Calculated properties

crystal & symmetry & case & theory & remark & result \\
\hline
CuNa₂PS₄ & #121 & - & mBJ & - & average electron effective mass 0.78 m_0 \\
CsAgOsO₄ (cesium silver osmium oxide) & #82 & - & DFT-PBEsol & - & average electron effective mass 0.86 m_0 \\
Mg-Y-Cu-Ga compound MgYCu₂Ga₂ & #164 & - & PET-OMat-S (machine-learned potential) & - & lowest q = 0 optical phonon frequency ν_opt (minus sign if imaginary) 79.61 cm-1 \\
Ag-Cu compound AgCu₅ & #155 & lattice fixed to that of RhCu₅ & DFT-PBEsol & - & c-axis resistivity–mean free path product 8.733 10⁻¹⁶ Ω m² \\
Zn₂PdPt₃Si₄ (zinc palladium platinum silicide) & #5 & - & r2SCAN+SOC & - & density of states within about 0.4 eV of the Fermi energy 0.266 states/eV per atom; formation energy referenced to the C2/m phases of ZnPt₂Si₂ and ZnPd₂Si₂ -4.204 meV/atom \\
Mo-Ni-Al compound MoNiAl₂ & #225 & ε_biax = +1% in the (001) plane & DFT (LDA) & - & atomic volume 12.9 A^3/atom \\
Li₂CdI₄ (lithium cadmium iodide) & #65 & - & DFT-PBEsol & - & average electron effective mass 0.39 m_0 \\
Pt-Ni compound Pt₃Ni₂ & #12 & lattice fixed to that of Rh₃Ni₂ & DFT-HSE06 & doubtful: the cell isn't fully relaxed & net magnetic moment μ 0.66 μB/atom \\